Calculated properties

Q: What does DFT (r2SCAN) give for intermetallic NbRh₂Cu (P4/mmm, tetragonal)?
A: The lowest zone-center optical phonon frequency (negative if imaginary) is 136.4 cm⁻¹.

Task: estimate the DFT (r2SCAN) result for Pt3Au2 (R-3m) (+3% shear strain between [11-20] and [0001]).
Answer: lowest zone-center optical phonon frequency (negative if imaginary) 26.38 cm⁻¹

Q: What does PET-OMat-S (machine-learned potential) give for the lanthanum lutetium oxide LaLuO₃ (P3m1, trigonal) (at 12 GPa)?
A: The lowest zone-center optical phonon frequency (negative if imaginary) is 110.2 cm⁻¹, the mean κ_lat (T = 300 K) is 8.685 W/(m·K), the phonon thermal conductivity perpendicular to the c-axis at room temperature is 8.251 W/(m·K), the κ_L along the c axis at room temperature is 9.553 W/(m·K) and the directionally averaged lattice thermal conductivity at room temperature without isotope scattering is 8.687 W/(m·K).

Task: estimate the DFT (r2SCAN) result for Al₃B₂As₄Sb (R3m, rhombohedral).
Answer: lowest zone-center optical phonon frequency (negative if imaginary) 43.68 cm⁻¹

Q: What does DFT-LDA give for Ag2GeS2Te (Cmc21) (+4.5% shear strain between [010] and [001])?
A: The lowest zone-center optical phonon frequency (negative if imaginary) is 22.08 cm⁻¹.

Q: What does DFT (PBEsol) give for ordered Mg₀.₂₅Cd₀.₇₅Se₀.₂₅Te₀.₇₅ (Pmm2, orthorhombic) (+2% uniaxial strain along [010])?
A: The lowest zone-center optical phonon frequency (negative if imaginary) is 32.25 cm⁻¹.

Task: estimate the rVV10 result for TiWS₂Te₂ (P6̄m2, hexagonal).
Answer: lowest zone-center optical phonon frequency (negative if imaginary) 30.01 cm⁻¹

Q: What does PET-OMat-S (machine-learned potential) give for the calcium vanadium oxide Ca₃VO₄ (P2/c, monoclinic)?
A: The lowest zone-center optical phonon frequency (negative if imaginary) is 162.2 cm⁻¹.

Task: estimate the DFT (PBEsol) result for Hf₂CSb (P6₃/mmc, hexagonal).
Answer: lowest zone-center optical phonon frequency (negative if imaginary) 59.00 cm⁻¹

Q: What does DFT (PBEsol) give for the cobalt telluride CoTe₅ (P2/m, monoclinic)?
A: The lowest zone-center optical phonon frequency (negative if imaginary) is -63.40 cm⁻¹.

Q: What does DFT (r2SCAN) give for the potassium gold chloride K₄AuCl₃ (Pm3̄m, cubic)?
A: The lowest zone-center optical phonon frequency (negative if imaginary) is 29.72 cm⁻¹.

Task: estimate the hybrid DFT (HSE06) result for intermetallic SrNiCuGa (R3m, rhombohedral).
Answer: lowest zone-center optical phonon frequency (negative if imaginary) 67.60 cm⁻¹